DFT results

[HSE06 ΔSCF on r²SCAN geometries] α-quartz SiO2 (P3221), Se on O's site, charge 0, atom: O with 2 Si at 1.61 to 1.63 Å, 3.3 Å from the defect (remark: such values missed their lab check): O 1s core-electron binding energy shift (ΔCEBE) relative to the pristine lattice = 0.02 eV
[HSE06 ΔSCF on r²SCAN+rVV10 geometries] bare a-InGaZnO₄, O atom (in C6H15O3Si; bonded to C and Si; one of 2 alike) of reacted Si(OEt)4 (split into C6H15O3Si (on O and Zn) and C2H5O (on Zn)), coverage 0.86 per nm² (remark: not checked against measurements; one small patch, and a learned potential made the glass; other products may be lower): ΔBE(O 1s) vs. O bonded to C and Si in TEOS(g) = 0.81 eV